At the DFT-LDA level, Ge3Si5C4 (space group Pm, No. 6) (+1.6% biaxial strain parallel to (100)) shows a N(E) within ~0.4 eV of EF of 0.170 states/eV per atom.

According to DFT-LDA, TaVN2 (space group P-6) (at 4.5 GPa) has a N(E) within ~0.4 eV of EF of 0.215 states/eV per atom.

According to PBE+D3(BJ), TiZr2TaSe8 (space group C2/m, No. 12) (-0.75% biaxial strain parallel to (100)) (remark: doubtful: the average over energy may be far from the value at the Fermi level itself, and can even change the other way) has a N(E) within ~0.4 eV of EF of 0.355 states/eV per atom.

According to r2SCAN meta-GGA, Ti5NbC3N3 (space group P3m1, No. 156) has a N(E) within ~0.4 eV of EF of 0.322 states/eV per atom.

At the DFT-LDA level, Pt4PdNi3Si8 (space group Pm, No. 6) (-2.4% equibiaxial strain in (001), other strain components zero) shows a N(E) within ~0.4 eV of EF of 0.248 states/eV per atom, an E_strained − E_unstrained of 23.48 meV per atom and a mean in-plane normal stress in the tension-positive convention of -12.19 GPa.

According to DFT-LDA, TaW3Se8 (space group Pmm2, No. 25) (remark: doubtful) has a N(E) within ~0.4 eV of EF of 0.261 states/eV per atom.

At the r2SCAN meta-GGA level, Sr3Co2O5Cl2 (space group I4/mmm) (-0.75% uniaxial strain along [110]) shows a N(E) within ~0.4 eV of EF of 0.423 states/eV per atom and a spin polarization near EF of -58.57 %.

According to PBE+D3(BJ), Mo3ReS4Se4 (space group P3m1, No. 156) has a N(E) within ~0.4 eV of EF of 0.266 states/eV per atom.

At the DFT (PBEsol) level, Zr4Fe6AlSb (space group P-3m1, No. 164) ((0001)-layered antiferromagnetic order) shows a N(E) within ~0.4 eV of EF of 0.778 states/eV per atom, a largest local magnetic moment (spin contribution) of 1.624 μB and an energy relative to the ferromagnetically initialized state of 14.09 meV per Fe atom.

At the DFT (PBEsol) level, RuPtAgAl (space group P4/nmm, No. 129) shows a N(E) within ~0.4 eV of EF of 0.868 states/eV per atom, a spin polarization near EF of -6.20 % and a total-energy difference E − E(ordered F-43m) of 13.76 meV per atom.

At the DFT (PBE) level, γ-pentaniobium trisilicide (-3% biaxial strain parallel to (11-20)) (remark: doubtful: the average over energy may be far from the value at the Fermi level itself, and can even change the other way) shows a N(E) within ~0.4 eV of EF of 0.676 states/eV per atom.

According to r2SCAN+rVV10, ZrWC (space group Ima2, No. 46) has a N(E) within ~0.4 eV of EF of 0.445 states/eV per atom.